With DFT-PBE, we obtain for NbScMg2O6 (P4/mmm, #123) an atomic volume of 13 Å³/atom.
With DFT-PBEsol, we obtain for kyanite (Al2SiO5) (P-1, #2) (uniaxial [001] strain of -3%) an electron effective mass of 0.41 m₀.
Calculations on TiIn2SrO6 (R32, #155) with LAK yield an electron effective mass of 1.28 m₀.
With DFT (LDA), we obtain for ordered Zr0.5Ti0.5Si (Pmc21, #26) an a of 3.678 Å, a cell parameter along the b axis of 5.111 Å, a c lattice constant of 6.699 Å, a theoretical density of 5.150 g cm⁻³, an average nearest-neighbor distance of 2.515 Å and a minimum distance from Zr to its nearest neighbors of 2.614 Å.
Calculations on Zr2NSe (P4/mmm, #123) with DFT-PBE yield a formation energy per atom of -0.8 eV/atom.
Calculations on Ga2NiPt (P4/mmm, #123) with DFT (r2SCAN) yield an atomic volume of 13 Å³/atom.
With DFT (r2SCAN), we obtain for ordered Hg0.5Zn0.5S (Cm, #8) (+0.75% isotropic strain within the (010) plane) an a of 14.89 Å, a cell parameter along the b axis of 3.936 Å, a c lattice constant of 9.694 Å, a theoretical density of 6.007 g cm⁻³, an average nearest-neighbor distance of 2.419 Å and a minimum distance from S to its nearest neighbors of 2.353 Å.
With DFT-PBEsol, we obtain for GeMoS4 (Imma, #74) (using the SnMoS4 cell parameters) a calculated band gap E_g of 0.0 eV.
With DFT-PBE, we obtain for RhPtCu6 (P-6m2) (-1% biaxial strain in the (10-10) plane) a c lattice constant of 4.230 Å, a theoretical density of 11.02 g cm⁻³, an average nearest-neighbor distance of 2.591 Å, a minimum distance from Cu to its nearest neighbors of 2.576 Å, a distance from Cu to its farthest first-shell neighbor of 2.731 Å and a strain perpendicular to the (10-10) plane of 1.269 %.
Calculations on ordered Sc0.5In0.5N (R-3m, #166) with PBE0 yield a calculated band gap E_g of 2.9 eV.
Calculations on In3GaPSb3 (Pmm2) (+0.75% biaxial strain in the (001) plane) with DFT-PBEsol yield an atomic volume of 31 Å³/atom.
With DFT-PBEsol, we obtain for Ta3W2C3Si2 (R3m) a DOS near E_F (about ±0.2 eV) of 0.630 states/eV per atom.
Calculations on BiIn2Ag9 (P2/m, #10) with DFT-PBEsol yield a formation energy per atom of 0.0 eV/atom.
With DFT (LDA), we obtain for Cu2Sb (P4/nmm) a DOS near E_F (about ±0.2 eV) of 0.297 states/eV per atom.
With GLLB-SC, we obtain for MgZn3O4 (Cc) (-2% biaxial strain in the (001) plane) an electron effective mass of 0.30 m₀.
With DFT-PBE, we obtain for Hf3Zr2N5 (C2/m) (-3% uniaxial strain along [100], other dimensions held) a DOS near E_F (about ±0.2 eV) of 0.316 states/eV per atom, an elastic strain energy of 14.99 meV atom⁻¹ and a stress along the uniaxial loading direction (positive for tension) of -13.75 GPa.